DFT results

HCHO(a) → HCO(a) + H(a) on the Ru(0001) facet by harmonic transition-state theory on r2SCAN+rVV10//rev-vdW-DF2 (remark: the same calculation in rev-vdW-DF2 missed its lab check on barriers) -> log10 of the forward rate constant in s⁻¹ (200 °C) 13.0, log10 of the forward rate constant in s⁻¹ (300 °C) 13.1, log10 of the forward rate constant in s⁻¹ (400 °C) 13.1, log10 of the backward rate constant in s⁻¹ (300 °C, per site at unit coverages) 7.4, log10 of the reaction probability per collision from the gas (300 °C) 0.0
melt-quenched amorphous InGaZnO₄ (quench rate 270 K/ps), O atom (bonded to 2 Ga and 1 Zn at 1.82 to 1.99 Å), pristine structure from quench run 4 by r²SCAN (remark: such values missed their lab check; a learned potential made the glass) -> quadrupole coupling C_Q of ¹⁷O 5.49 MHz, field-gradient asymmetry η 0.34
polar orthorhombic ZrO₂ (space group 29) with cation-site Dy at 6.25% and compensating O vacancies on 1.56% of the O sublattice, stress-free cell, one SQS of composition Zr₃₀Dy₂O₆₃, uniform +P to -P reversal, polar ↔ spacer layers by LDA (remark: not checked against measurements) -> switching barrier 29.2 meV per formula unit, energy of the reversed state relative to the start, with the dopants left in place 17.5 meV per formula unit, spontaneous polarization (half the charge switched along c) 49.8 μC/cm²
an O vacancy with added H near the interface of amorphous HfO2 on amorphous InGaZnO4, 5.7 Å into the amorphous HfO2 from interface 1 by r²SCAN (remark: one site in one model; a lower structure may be missing; the passivant doesn't stay bonded at the defect; includes a wider rearrangement of the stack; not checked against measurements) -> binding energy (positive if bound) relative to a free H atom (Fermi level at the VBM of amorphous InGaZnO4) 4.97 eV, binding energy (positive if bound) relative to a free H atom (Fermi level at mid-gap of amorphous InGaZnO4) 4.22 eV, binding energy (positive if bound) relative to a free H atom (Fermi level at the CBM of amorphous InGaZnO4) 3.46 eV
Mg_i in amorphous MgAl₂O₄, charge state q = 0, lowest-energy site per supercell, averaged over supercells by r²SCAN (remark: not checked against measurements; a learned potential made the glass; charge or spin leaves the guest in some cells) -> solution energy (against bulk Mg) 1.06 eV, solution energy (against a free Mg atom) -0.65 eV
hydroxylated m-HfO₂(-111) with terminal and bridging OH coverages of 2.3 and 2.3 nm⁻², C atom (bonded to 2 O, and to O and Hf of the surface) of intact adsorbed CO2, at a coverage of 0.76/nm² by r2SCAN+rVV10 (remark: at best metastable, as a reacted form is lower) -> shortest bond length C-O 1.24 Å, longest bond length C-O 1.26 Å, bond length C-O (to the surface) 1.37 Å, bond length C-Hf (to the surface) 2.66 Å, height above the adsorbate-free surface's top heavy atom -0.2 Å
the aqueous cleavage of the Si-O bond of Si(NHSiH3)(OSiH3)(OH)-OSiH3 (a cluster model of silicon oxynitride) by water (helped by H3PO4), 3 further explicit waters, etchant at 1 mol/L, associative path by ωB97M-V/SMD//B3LYP-D4 (remark: this method missed its lab check) -> electronic energy of the third intermediate relative to the separated reactants (adduct) -2.8 kJ/mol, electronic energy of the fourth transition state relative to the separated reactants (Si-O breaks) 1.7 kJ/mol, electronic energy of the product complex relative to the separated reactants -23.2 kJ/mol
perovskite-structured SrTiO₃, (111) film clamped to the lattice of BaSnO3, space group Cc, pseudocubic axes a ≤ b ≤ c by LDA (remark: not checked against measurements; the cell is polar, so this may be a frozen ferroelectric's response; omits the quantum motion that keeps real SrTiO3 non-polar) -> ionic polarization from formal charges 38.7 μC/cm²
NH₃ adsorbed on the clean Ir(111) surface, molecular adsorbate, areal density 0.98 nm⁻² by r2SCAN+rVV10 (remark: this method missed its lab check) -> adsorption energy (negative if bound) -1.41 eV
aqueous cleavage of the Si-F bond of SiF3-F by HO2⁻ (keeping its O-O bond), 3 additional explicit H₂O, etchant at 1 mol L⁻¹, associative reaction path by r2SCAN-D4/SMD//B3LYP-D4 (remark: this method missed its lab check) -> Gibbs energy of the reactant complex relative to the separated reactants (25 °C) 17.1 kJ/mol, Gibbs energy of the first intermediate relative to the separated reactants (adduct, 25 °C) -81.4 kJ/mol, Gibbs energy of the second transition state relative to the separated reactants (Si-O forms, 25 °C) -64.5 kJ/mol, Gibbs energy of the second intermediate relative to the separated reactants (adduct, 25 °C) -82.4 kJ/mol, Gibbs energy of the third transition state relative to the separated reactants (3 H transfers, 25 °C) -67.0 kJ/mol, Gibbs energy of the third intermediate relative to the separated reactants (adduct, 25 °C) -80.9 kJ/mol
the reaction CH3C(O)2CHC(CH2)O* + O* → CH3C(O)2CHC(CH)O* + OH* on Mo(110) by rev-vdW-DF2 (remark: not checked against measurements) -> reaction energy (each species adsorbed separately) 0.87 eV
titanium disilicide (TiSi₂) [Fddd], V_Si, cell axes in order of increasing length a, b, c by r2SCAN + dilute-defect thermodynamics with r2SCAN vibrations (remark: this method missed its lab check on diffusion in compounds) -> log10 of the equilibrium concentration per lattice site at 400 °C (stoichiometric crystal) -16.8, log10 of the equilibrium concentration per lattice site at 400 °C (0.2 at.% excess Si) -22.8, log10 of the equilibrium concentration per lattice site at 400 °C (0.2 at.% excess Ti) -12.3
the reaction NbBr2* + H* → NbBr* + HBr* on Si-terminated NbSi2(10-12) by r2SCAN+rVV10//rev-vdW-DF2 (remark: this method puts whole depositions too far uphill; the surface itself rearranges) -> reaction energy (each species adsorbed separately) 1.79 eV
the gas-phase dissociative electron attachment e⁻ + IrCl4 → IrCl3⁻ + Cl by CCSD(T)//ωB97X-D3(BJ) (remark: not checked against measurements; a ground state's spin is unsure) -> thermochemical threshold energy at 0 K -1.29 eV
amorphous In-Ga-Zn oxide (In:Ga:Zn = 5:1:3), O atom (bonded to 2 In and 1 Ga; 2.76 Å from the defect) at interstitial H (charge +1; as a hydroxyl; nearest metals Zn at 2.2 Å, Ga at 2.5 Å, In at 2.7 Å, In at 2.7 Å and In at 2.7 Å) by HSE06 on r2SCAN geometries (remark: such values missed their lab check; a learned potential made the glass; the structure isn't a minimum in HSE06) -> quadrupole coupling C_Q of ¹⁷O 5.70 MHz
non-crystalline In–Ga–Zn oxide with [In]:[Ga]:[Zn] = 2:1:1, O atom (bonded to 1 In and 2 Ga; to 2 In and 2 Ga without the defect; 2.23 Å from the defect) at an O vacancy (charge +2; the missing O was bonded to 2 Ga and 1 Zn; nearest metals Zn at 2.0 Å, Ga at 2.2 Å, Ga at 2.3 Å, Ga at 2.5 Å and Ga at 3.3 Å) by HSE06 on r2SCAN geometries (remark: such values missed their lab check; a learned potential made the glass) -> quadrupole coupling C_Q of ¹⁷O 4.78 MHz